We ran TM on Y6ScInN8 [P2/m, No. 10] (uniaxial strain ε = -1.6% along [100]) and found that its theoretical direct band gap is 0.507 eV.